First-principles data

[HSE06] HgZnS2 [Cm], (010) surface, 5.9 Å film: computed energy band gap = 2.4 eV
[MACE-MPA-0 (machine-learned potential)] Pd7Al3 [C2/m], (110) surface, 3.9 Å film: surface formation energy = 1.5 J/m2
[TM] PdAuBi6 [R-3, No. 148], neutral Bi antisite on the Au site, 32-site supercell: N(E) within ~0.4 eV of E_F = 0.533 states/eV per atom
[mTASK] germanium diselenide (GeSe2) [I-42d, No. 122], Nb substitutional on Ge, 1/10 substitution: total spin moment m_s of the cell = 1 μB, maximum spin magnetic moment on a single atom = 0.815 μB